{"formula": "Ti", "sg": "P63/mmc", "case": "La on Ti's site at the top of the slip by 1/3[-12-10] on (10-10)", "xc": "DFT-r2SCAN", "remark": "this method probably overstates the magnetism", "μ(La) at the nearest site to the fault plane [μ_B]": 0.02, "m_La away from the fault (bulk-like site) [μ_B]": 0.00}